Simulation summary

Pt2B (space group Fddd), (010) surface, 6.4 Å film / DFT-HSE06 / calculated band gap: 0.00 eV
La2PtSi2 (space group C2/m) / DFT-HSE06 / density of states within about 0.2 eV of the Fermi level: 0.368 states/eV per atom